DFT results

1. CaV3Sb4 (Fmmm), Sn substituting for Sb (6-fold site), 1 in 16: DFT-r2SCAN substitutional energy -0.2 eV
2. vanadium metal (Im-3m), substitutional nickel atom (Ni_V), 1 in every 32 substituted: PET-OMat-S (machine-learned potential) substitutional energy -0.7 eV
3. K2NiF4-type C2S, hydrogen substitutional on oxygen (H_O) (next to 2 Si), 1 in every 20 substituted: DFT-r2SCAN substitutional energy 7.0 eV
4. Pb3CdSnTe5 (Cm), indium substitutional on lead (In_Pb) (site 2 of 3), 1 in every 9 substituted: DFT (LDA) (remark: doubtful: it includes the strain energy of another functional's geometry) substitutional energy 0.2 eV
5. Co4N (Pm-3m), Ir substituting for Co (12-fold site), 1 in 32: SevenNet-0 (machine-learned potential) substitutional energy -0.1 eV
6. KInCl3 (R3), gallium substitutional on indium (Ga_In) (site 1 of 2), 1 in every 8 substituted: SevenNet-0 (machine-learned potential) substitutional energy 0.3 eV
7. chalcopyrite zinc tin diarsenide (I-42d), copper substitutional on zinc (Cu_Zn), 1 in every 8 substituted: DFT-HSE06 (remark: doubtful: it includes the strain energy of another functional's geometry) substitutional energy 1.2 eV
8. silicon(IV) selenide (P21/c), chlorine substitutional on selenium (Cl_Se) (site 3 of 4), 1 in every 32 substituted: rVV10 substitutional energy 0.3 eV
9. TiTa2W5 (I4/mmm), scandium substitutional on titanium (Sc_Ti), 1 in every 4 substituted: BEEF-vdW substitutional energy 1.2 eV
10. Ga2SiS (I-42d), Zn substituting for Ga, 1 in 20: DFT-PBEsol substitutional energy 0.8 eV
11. CuAl2-type iron digermanide, antimony substitutional on germanium (Sb_Ge), 1 in every 16 substituted: PET-OMat-S (machine-learned potential) substitutional energy 0.5 eV
12. chalcopyrite-type CuPN2, niobium substitutional on copper (Nb_Cu), 1 in every 10 substituted: DFT-r2SCAN substitutional energy 3.0 eV
13. SrCa5O6 (C2/m), bismuth substitutional on calcium (Bi_Ca) (site 1 of 3), 1 in every 15 substituted: DFT-HSE06 (remark: doubtful: it includes the strain energy of another functional's geometry) substitutional energy 6.3 eV
14. Al4As3Sb (I-42m), sulfur substitutional on arsenic (S_As) (site 1 of 2), 1 in every 15 substituted: DFT-PBEsol substitutional energy 0.2 eV
15. Nb2MoNi (P4/mmm), titanium substitutional on niobium (Ti_Nb), 1 in every 16 substituted: DFT-HSE06 (remark: doubtful: the result may have an error that comes from the set-up or the analysis) substitutional energy -0.7 eV
16. ThFe2Ge2 (I4/mmm), bismuth substitutional on germanium (Bi_Ge), 1 in every 10 substituted: DFT-HSE06 substitutional energy 1.9 eV